First-principles data

formula & symmetry & system & method & computed band gap E$_g$ [eV] \\
\hline
AlBN$_2$ & P3m1 & shear strain of +4.5% between the [11$\bar{2}$0] and [1$\bar{1}$00] directions & BLYP & 4.3 \\
BaNi2Si & Pmmn & - & hybrid DFT (HSE06) & 0.0 \\